Calculated properties

3C-SiC (space group F-43m, #216), ε_biax = +1% in the (111) plane, all other strains zero | WC | energy relative to the unstrained cell: 3.711 meV/atom | mean in-plane stress, positive in tension: 5.797 GPa
CsVOBrCl3 (space group P1, #1), (100) in-plane biaxial strain of -2% | r²SCAN | energy relative to the unstrained cell: 1.112 meV/atom | mean in-plane stress, positive in tension: -0.325 GPa
kesterite Cu2ZnSnS4, (001) in-plane biaxial strain of +1.2% | r²SCAN | energy relative to the unstrained cell: 1.526 meV/atom | mean in-plane stress, positive in tension: 1.012 GPa
InGaAl2N4 (space group I-4, #82), (001) in-plane biaxial strain of +1.5% | r²SCAN | energy relative to the unstrained cell: 3.762 meV/atom | mean in-plane stress, positive in tension: 3.480 GPa
In2Si2O7 (space group C2/m), -2.4% uniaxial strain along [010] | optB86b-vdW | energy relative to the unstrained cell: 2.847 meV/atom | uniaxial stress, positive in tension: -2.978 GPa
half-Heusler TaRhSn, (001) in-plane biaxial strain of +4.5% | PET-MAD-S 1.6 (machine-learned potential) | energy relative to the unstrained cell: 63.30 meV/atom | mean in-plane stress, positive in tension: 11.29 GPa
bismuthinite (Bi2S3), (100) in-plane biaxial strain of +0.75% | r²SCAN+D3(BJ)-ATM | energy relative to the unstrained cell: 0.705 meV/atom | mean in-plane stress, positive in tension: 0.615 GPa
M-type LuTaO4, -0.5% [001] uniaxial strain | r²SCAN | energy relative to the unstrained cell: 0.270 meV/atom | uniaxial stress, positive in tension: -1.469 GPa
Ti2N (space group P-3m1, #164), applied [11-20]–[1-100] shear of +2.4% | GFN1-xTB (tight binding) | energy relative to the unstrained cell: 1.997 meV/atom | shear stress: 2.179 GPa
CaSc2ZrO6 (space group R3, #146), applied [11-20]–[0001] shear of +1.2% | MACE-MPA-0 (machine-learned potential) | energy relative to the unstrained cell: 0.376 meV/atom | shear stress: 0.780 GPa
SiO2 (space group C2), +0.75% uniaxial strain along [100] | GGA-PBEsol | energy relative to the unstrained cell: 0.178 meV/atom | uniaxial stress, positive in tension: 0.447 GPa
BaCo2F6 (space group P-31m, #162), +2.4% [11-20] uniaxial strain | MACE-MPA-0 (machine-learned potential) | energy relative to the unstrained cell: 1.371 meV/atom | uniaxial stress, positive in tension: 1.113 GPa
NaAuBaTeSe (space group P2, #3), -1.6% [010] uniaxial strain | GGA-PBEsol | energy relative to the unstrained cell: 0.489 meV/atom | uniaxial stress, positive in tension: -0.307 GPa
ceria (CeO2), ε_biax = +2% in the (001) plane, all other strains zero | GGA-PBEsol | energy relative to the unstrained cell: 13.61 meV/atom | mean in-plane stress, positive in tension: 8.545 GPa
wurtzite BP (space group P63mc), -3.6% uniaxial strain along [0001] | r²SCAN | energy relative to the unstrained cell: 24.20 meV/atom | uniaxial stress, positive in tension: -19.05 GPa
In2SnS (space group I-42d, #122), (001) in-plane biaxial strain of +1.5% | r²SCAN | energy relative to the unstrained cell: 2.236 meV/atom | mean in-plane stress, positive in tension: 0.761 GPa
rutile SnO2 (space group P42/mnm, #136), (100) in-plane biaxial strain of +2% | GGA-PBEsol | energy relative to the unstrained cell: 7.492 meV/atom | mean in-plane stress, positive in tension: 5.038 GPa
CsRb2ReO4 (space group I-4), +2.4% biaxial strain in the (001) plane, other dimensions held | GGA-PBEsol | energy relative to the unstrained cell: 6.429 meV/atom | mean in-plane stress, positive in tension: 1.834 GPa
chalcopyrite MgGeP2, +1.6% [001] uniaxial strain | LDA | energy relative to the unstrained cell: 0.676 meV/atom | uniaxial stress, positive in tension: 0.664 GPa
GdVO4 (space group P4/nbm, #125), -1% [110] uniaxial strain | MACE-MPA-0+D3(BJ) (machine-learned potential) | energy relative to the unstrained cell: 0.525 meV/atom | uniaxial stress, positive in tension: -1.371 GPa
ThOsH6 (space group R-3m, #166), (10-10) in-plane biaxial strain of +1% | r²SCAN | energy relative to the unstrained cell: 1.134 meV/atom | mean in-plane stress, positive in tension: 2.064 GPa
BaTe (space group Pm-3m), -0.5% biaxial strain in the (001) plane | vdW-DF-cx | energy relative to the unstrained cell: 0.553 meV/atom | mean in-plane stress, positive in tension: -0.483 GPa
LaTaO4 (space group I41/a, #88), (001) in-plane biaxial strain of +1.2% | r²SCAN | energy relative to the unstrained cell: 3.175 meV/atom | mean in-plane stress, positive in tension: 2.933 GPa
CaCdZn2S4 (space group Amm2), -1.5% uniaxial strain along [100] | PET-MAD-S 1.6 (machine-learned potential) | energy relative to the unstrained cell: 1.037 meV/atom | uniaxial stress, positive in tension: -0.952 GPa